With PBE0-D3(BJ)//ωB97X-D3(BJ), we obtain for the electron-impact fragmentation of Cr(C2H4)(CO)5 gas into the anion Cr(CO)5⁻ and the cation C2H4⁺ (remark: not checked against measurements) a thermochemical threshold at 0 K of 9.17 eV.

Calculations on the gas-phase dissociative ionization e⁻ + TeMe(OSiMe3) → Te(OSiMe3)⁺ + CH3 + 2 e⁻ with ωB97M-V//ωB97X-D3(BJ) (remark: not checked against measurements) yield a thermochemical threshold at 0 K of 10.15 eV.

With CCSD(T)//ωB97X-D3(BJ), we obtain for the NbF5⁺ + H2O + 2e⁻ channel in electron ionization of gas-phase NbF5(OH2) (remark: not checked against measurements) a thermochemical threshold at 0 K of 14.10 eV.

With PBE0-D3(BJ)//ωB97X-D3(BJ), we obtain for the gas-phase ion-pair formation e⁻ + guan → (CH3)2CHNCNCH(CH3)2⁻ + NMe2⁺ (rearranged) + e⁻ (parent molecule: the neutral radical of the N,N'-diisopropyl-2-dimethylamidoguanidinato ligand) (remark: not checked against measurements) a thermochemical threshold at 0 K of 7.05 eV.